Formula  Symmetry  Theory  States at the Fermi level [per eV per atom]
LaFe2SiP  #107  DFT (r2SCAN)  0.37